At the DFT-HSE06 level, CdGa2GeAs4 (I-42m) shows a calculated least direct gap of 0.91 eV.
At the DFT-HSE06 level, Na2Si2O5 (Ccc2) shows a calculated band gap of 6.21 eV.